DFT results

Calculations on hexagonal Zr3GaC2 (P6_3/mmc) with GGA-PBEsol yield a density of electronic states g(E) within roughly 0.4 eV on either side of the Fermi level of 0.298 states/eV per atom.